Computed values

compound  space group  case  theory  remark  result
caesium hexafluorouranate(V)  R-3  -  r²SCAN+U  -  mean force-constant self-term for Cs 30 N/m; mean force-constant self-term for U 627 N/m; mean force-constant self-term for F 107 N/m
Bi3Ga5O12  Ia-3d  calculated at 300 K  r2SCAN  -  phonon frequency at which cumulative κ_lat reaches 50% of the total 35 1/cm; phonon frequency at which cumulative κ_lat reaches 90% of the total 223 1/cm
Ca2N2F  C2/c  mobile electrons  HSE06 + SOC  -  S (900 K, doping 1e+18 cm⁻³) 2 uV/K; S (900 K, doping 1e+19 cm⁻³) 2 uV/K; S (900 K, doping 1e+20 cm⁻³) 2 uV/K; S (900 K, doping 1e+21 cm⁻³) 5 uV/K
Ba2ZnSb2  Ibam  calculated at 300 K  r²SCAN+rVV10  -  lattice contribution to the thermal conductivity 1.7 W/(m K); phonon thermal conductivity of the isotopically pure crystal 1.7 W/(m K); κph with boundary scattering for 100 nm grains 1.2 W/(m K); phonon thermal diffusivity 1.5 mm²/s; heat capacity at constant volume (Cv) 1.14 MJ/(m³ K); heat-capacity-weighted anharmonic linewidth-to-frequency ratio in percent 1.7
CaFe2PN  Cmcm  at 600 K  r2SCAN  -  phonon frequency at which cumulative κ_lat reaches 50% of the total 98 1/cm; phonon frequency at which cumulative κ_lat reaches 90% of the total 197 1/cm
Cu2SiSe3  Cc  -  HSE06 + SOC  -  intrinsic carrier concentration at 900 K 8.4e+15 per cm³
AgZnInF6  P-31c  calculated at 300 K  r2SCAN  -  frequency ω at which the normalized cumulative κL of 100 nm grains reaches 50% 42 1/cm; frequency ω at which the normalized cumulative κL of 100 nm grains reaches 90% 197 1/cm
RuAsP  Pmn21  mobile electrons  r²SCAN + SOC  The undoped crystal's own electrons and holes change the coefficient by 10 μV/K or more up to 10¹⁸ per cm³ at 600 K and up to 10¹⁹ at 900 K, and the second set's often at heavier doping and lower temperature too. Those values, of which some even have their sign reversed, hang on the gap, and on giving electrons and holes the same relaxation time. r2SCAN usually makes a gap too narrow. HSE06 gives these bands a gap of 0.98 eV  peak thermoelectric power factor per relaxation time at room temperature 9.1 ×10¹⁰ W/(m K² s); peak thermoelectric power factor per relaxation time at 600 K 27 ×10¹⁰ W/(m K² s); peak thermoelectric power factor per relaxation time at 900 K 59 ×10¹⁰ W/(m K² s)